amorphous SiO2 with a methylated surface, used as a model of SiOCH, having 2.8 Si-CH3 and 1.4 OH per square nanometer, reaction O-H* + CoCp2 → O-Co(C5H5)* + CpH (CoCp2 = bis(cyclopentadienyl)cobalt) at a full inhibitor layer of bis(dimethylamino)dimethylsilane (bound by SiMe2(NMe2)2 + H* → SiC4H12N* + C2H7N; 0.7 per nm²), 1.45 nm² slab cell, gas phase at 10 Pa
functional: transition-state theory on HSE06-D3(BJ)//r²SCAN+rVV10
remark: not checked against measurements; from a constrained structure, not a true saddle; one patch of a glass that a learned potential made; the slab may have a lower form; with estimated vibrations
Arrhenius activation energy of the reaction from the adsorbed state (250 °C): 1.77 eV
log10 of the rate constant of the reaction from the adsorbed state in s⁻¹ (250 °C): -5.0
log10 of the reverse rate constant in s⁻¹ (250 °C): 7.1
log10 of the reaction probability per collision (250 °C): -15.7

pristine W(110), reaction Ru(tmm)(CO)3 → Ru(tmm)(CO)2* + CO* (Ru(tmm)(CO)3 = tricarbonyl(trimethylenemethane)ruthenium) at a full inhibitor layer of butanal (bound by butanal → C4H7O* + ½ H2; 4.0 per nm²), less one molecule per cell,, 1.48 nm² slab cell, gas phase at 10 Pa
functional: transition-state theory on r²SCAN+rVV10
remark: not checked against measurements; from a constrained structure, not a true saddle; the inhibitors move aside, over an unknown barrier; the rate leaves out the wait in a deeper state, so may be far too fast; the top may be a constrained point on the way into the layer; with estimated vibrations
Arrhenius activation energy of the reaction from the adsorbed state (250 °C): 0.98 eV
log10 of the prefactor of the reaction from the adsorbed state in s⁻¹ (250 °C): 13.5
log10 of the rate constant of the reaction from the adsorbed state in s⁻¹ (250 °C): 4.0
log10 of the reverse rate constant in s⁻¹ (250 °C): -14.0
log10 of the reaction probability per collision (250 °C): -6.1

amorphous Si2N2O with 1.7 NH2, 3.4 OH and 3.4 NH per nm², reaction O-H* + SiCl4 → O-SiCl3* + HCl, 1.18 nm² cell, gas at 10 Pa
functional: transition-state theory on r²SCAN+rVV10
remark: this method missed its lab check on sticking probabilities; its edge-sharing tetrahedra may be unusually reactive; one patch of a glass that a learned potential made; the slab has a lower form; with estimated vibrations
Arrhenius activation energy of the reaction from the adsorbed state (250 °C): 0.46 eV
log10 of the prefactor of the reaction from the adsorbed state in s⁻¹ (250 °C): 11.1
log10 of the rate constant of the reaction from the adsorbed state in s⁻¹ (250 °C): 6.7
log10 of the reverse rate constant in s⁻¹ (250 °C): 5.8
log10 of the reaction probability per collision (250 °C): -5.8

a-HfO2 (6.7 OH/nm²), reaction O-H* + HfCp(NMe2)3 → O-Hf(C5H5)(NMe2)2* + HNMe2 (HfCp(NMe2)3 = (cyclopentadienyl)tris(dimethylamido)hafnium) at a full inhibitor layer of trichloro(propyl)silane (bound by Si(nPr)Cl3 + H* → SiC3H7Cl2* + HCl; 2.5 per nm²), 1.19 nm² slab cell, gas phase at 10 Pa
functional: transition-state theory on ωB97M-V//r²SCAN+rVV10
remark: not checked against measurements; a higher saddle may lie on the way; a spectator ligand has slipped on or left its metal; an unconfirmed saddle; one patch of a glass that a learned potential made; with estimated vibrations
Arrhenius activation energy of the reaction from the adsorbed state (250 °C): 2.68 eV
log10 of the rate constant of the reaction from the adsorbed state in s⁻¹ (250 °C): -17.7
log10 of the reverse rate constant in s⁻¹ (250 °C): 7.3
log10 of the reaction probability per collision (250 °C): -28.9